When In$_{2}$Pd (Fm$\bar{3}$m, No. 225) is calculated with r2SCAN, the modulus of elasticity in shear is 28 GPa and the modulus of elasticity in tension is 75 GPa.